Simulation summary

gaseous GaMe(CF3), name: methyl(trifluoromethyl)gallium by ωB97M-V//ωB97X-D3(BJ) (remark: not checked against measurements) -> vertical ionization energy 8.15 eV, adiabatic ionization energy 6.99 eV, vertical electron affinity 1.35 eV, adiabatic electron affinity 1.90 eV, anion vertical detachment energy 2.29 eV
Hf-substituted Ruddlesden-Popper Sr4Ti3O10 (1 Hf on Ti sites per 2 f.u.), relaxed to zero stress, C2/m symmetry by r2SCAN+rVV10 (remark: not checked against measurements) -> effective coordination number of Ti 6, largest displacement of Ti from its ideal site 0.11 Å, mean bond length of Hf 2.053 Å, shortest bond of Hf 2.050 Å, effective coordination number of Hf 6, largest displacement of Hf from its ideal site 0.00 Å
bare molybdenum(110), reaction Hf(NMe2)4 → Hf(NMe2)3* + NMe2* (Hf(NMe2)4 = tetrakis(dimethylamido)hafnium) at a full inhibitor layer of trimethoxy(propyl)silane (bound by Si(nPr)(OMe)3 → SiC5H13O2* + CH2O* + ½ H2; 2.0 per nm²), cell footprint 1.54 nm², gas pressure set to 10 Pa by transition-state theory on rev-vdW-DF2//r2SCAN+rVV10 (remark: not checked against measurements; an unconfirmed saddle; the inhibitors move aside, over an unknown barrier; the product can fall back, so it assumes a further step that takes 1 s; with estimated vibrations) -> log10 of the net rate per site in s⁻¹, ignoring competing reactions (150 °C) -19.0, log10 of the net rate per site in s⁻¹, ignoring competing reactions (250 °C) -18.9, log10 of the net rate per site in s⁻¹, ignoring competing reactions (350 °C) -18.9
the gas-phase dissociative electron attachment e⁻ + SnMe3(NEt2) → SnMe3 + NEt2⁻ by r2SCAN-D4//ωB97X-D3(BJ) (remark: not checked against measurements) -> thermochemical threshold energy at 0 K 1.79 eV
adsorbate layer of PF3 on Si-terminated RhSi(011) with the MnP structure (axes c > a > b), slab area 1.58 × 10⁻¹⁴ cm² per cell by harmonic free energies on RPBE//rev-vdW-DF2 (remark: not checked against measurements; rough, and ignores reactions) -> equilibrium coverage (200 °C, under 10 Pa of PF3) 0.0 per nm², equilibrium coverage (300 °C, under 10 Pa of PF3) 0.0 per nm², equilibrium coverage (400 °C, under 10 Pa of PF3) 0.0 per nm²
zinc-blende ZnS(110), with one H2S for each top Zn, a third of them split into SH and H, reaction S-H* + MoO2Cl2 → S-MoO2Cl* + HCl (first ligand exchange), slab model with a 1.22 nm² lateral cell by r2SCAN+rVV10 (remark: the reference surface relaxed to a lower form) -> length of the new Mo-S bond in the product 2.24 Å
zinc blende ZnO with Sr on 25% of the cation sites, stress-free, one quasi-random Zn36Sr12O48 cell by r2SCAN+rVV10 -> mean Bader charge of Zn 1.25 e, mean Bader charge of Sr 1.54 e, mean Bader charge of O -1.32 e
α-Al2O3 (#167), interstitial Ni atom (Ni_i), in the lowest-lying minimum on its diffusion path by PBEsol (remark: not checked against measurements) -> relaxation volume (charge 0) 12.4 Å³